Computed values

- (100) TaPt2Pd surface [Pmmn, #59], 13.6 Å film: r²SCAN+SOC E_surf 2.02 J m-2
- CuAl2O4 spinel: AM05 DOS near EF (about ±0.4 eV) 0.516 states/eV per atom, spin polarization near the Fermi level -57.70 %, maximum local spin moment 0.611 μB
- Ca4AgCuN2 [Amm2, #38]: PET-OMAD-S (machine-learned potential) formation enthalpy -0.59 eV per atom
- ZrVCo4 [F-43m, #216], neutral cobalt-on-vanadium antisite, 24-atom cell, from the pure elements: GGA-PBEsol (remark: doubtful) ΔEf 0.26 eV
- CaNiCN, (100) film, about 9 Å thick (on the ordered crystal's own axes): rev-vdW-DF2 computed VBM–CBM gap 0.00 eV
- MnGaGe [P4/nmm]: PBEsol+SOC total magnetic moment per atom 0.75 μ_B/atom; vs observed: saturation moment per atom = 0.553 μB (Cu2Sb type)
- SnSi6 [Cm, #8], neutral tin vacancy defect (site 1 of 2), 42-atom cell, Sn-rich: DFT-LDA (remark: doubtful: it includes the strain energy of another functional's geometry) ΔEf 2.62 eV
- MgNi5, (010) film, about 11 Å thick, with Pt for the outermost Ni: r²SCAN total magnetic moment per atom 0.31 μ_B/atom
- (001) VGa2Al8 surface [P-1, #2], 20.8 Å film: PET-OMAD-S (machine-learned potential) E_surf 0.88 J m-2
- (110) Pb3Sn2S3Se2 surface [I4mm, #107], 5.9 Å film: GAM IP 4.18 eV
- (010) ordered Mg0.2Cd0.8Se0.2Te0.8 surface [Cm, #8], 4.5 Å film: TM IP 5.63 eV
- Rb2TiBrI5 [I4mm, #107]: r²SCAN computed maximum gap around the Fermi energy 1.008 eV, computed HOMO-LUMO gap 1.008 eV